DFT results

When ScAgO2 (scandium silver oxide) in #194 ((0001) in-plane biaxial strain of +1%) is calculated with DFT (PBEsol), the effective mass of electrons is 0.59 m0.
We ran MVS on B12AsP in #160 and found that its effective mass of electrons is 0.34 m0.
When Li2Ba2SbBi in #187 is calculated with optB88-vdW, the effective mass of electrons is 0.31 m0.
We ran mTASK on MgCdSi2As4 in I-4 and found that its effective mass of electrons is 0.29 m0.
When CdSnGeZnO4 in #6 is calculated with SCAN+rVV10 (remark: doubtful), the effective mass of electrons is 0.56 m0.
We ran WC on Sr2AuP (strontium gold phosphide) in #225 and found that its effective mass of electrons is 0.14 m0.
When Al3InSnO8 in Cm is calculated with DFT (r2SCAN), the effective mass of electrons is 0.35 m0.
We ran hybrid DFT (HSE06) on Mg2CdZn2Se5 (magnesium cadmium zinc selenide) in #119 and found that its effective mass of electrons is 0.16 m0.
We ran DFT (r2SCAN) on LaNaOSe in P4/nmm (remark: doubtful) and found that its effective mass of electrons is 0.42 m0.
When SrTlO6I in #149 is calculated with AK13, the effective mass of electrons is 0.77 m0.
When SrBe2P2 (strontium beryllium phosphide) in #139 is calculated with TM, the effective mass of electrons is 0.38 m0.
We ran r2SCAN+D3(BJ) on Tl2H2TeSe in #2 and found that its effective mass of electrons is 0.23 m0.
When Be3ZnS2Se2 in R3m is calculated with DFT (r2SCAN), the effective mass of electrons is 0.38 m0.
When NaIn3P2Se2 in #115 is calculated with DFT (PBEsol), the effective mass of electrons is 0.09 m0.
When LiK2BiF6 (lithium potassium bismuth fluoride) in #148 is calculated with DFT (PBEsol) (remark: doubtful), the effective mass of electrons is 1.74 m0.
We ran DFT-LDA on SrCaNCl in #166 and found that its effective mass of electrons is 0.55 m0.
We ran DFT (PBEsol) on Ba3Lu2S6 (barium lutetium sulfide) in #139 and found that its effective mass of electrons is 0.89 m0.
When TlCdFBr2 in P21/m is calculated with TASK (remark: doubtful), the effective mass of electrons is 0.66 m0.
We ran DFT-LDA on Mg3CdHg2Se2Te4 in #1 and found that its effective mass of electrons is 0.08 m0.
When Rb3Cr3Te5S in #8 is calculated with DFT (r2SCAN) (remark: doubtful), the effective mass of electrons is 0.39 m0.
We ran rVV10 on TiSn3S4Se4 in #156 (remark: doubtful: the gap is so narrow that the bands may be inverted) and found that its effective mass of electrons is 0.81 m0.
We ran DFT (r2SCAN) on Sr2AlVO6 in Fm-3m (remark: doubtful) and found that its effective mass of electrons is 1.32 m0.
When Cs3RbAu2P2 (cesium rubidium gold phosphide) in #6 is calculated with r2SCAN+D4+SOC, the effective mass of electrons is 0.41 m0.
We ran DFT (PBEsol) on InGaAlP3 (indium gallium aluminum phosphide) in #156 and found that its effective mass of electrons is 0.13 m0.
When AuSbF6 in #148 is calculated with HISS, the effective mass of electrons is 0.60 m0.
When Ga7P6Sb in R3m is calculated with r2SCAN+D4 (remark: doubtful: the gap is so narrow that the bands may be inverted), the effective mass of electrons is 0.21 m0.
When Ca3SnSe4 (calcium tin selenide) in #221 is calculated with DFT (r2SCAN), the effective mass of electrons is 0.07 m0.
When HfZr2S4Se2 in P-3m1 is calculated with DFT (r2SCAN), the effective mass of electrons is 0.60 m0.
We ran DFT (PBEsol) on AgAlSnS4 in I-4 and found that its effective mass of electrons is 0.24 m0.
We ran DFT (PBEsol) on RbNa2BiBr6 (rubidium sodium bismuth bromide) in #146 and found that its effective mass of electrons is 1.17 m0.
We ran DFT (PBEsol) on RbNaTeI6 in #149 (remark: doubtful: two programs disagree under PBEsol) and found that its effective mass of electrons is 1.33 m0.
We ran DFT (PBEsol) on Sc3In2AlN6 (scandium indium aluminum nitride) in #164 and found that its effective mass of electrons is 0.58 m0.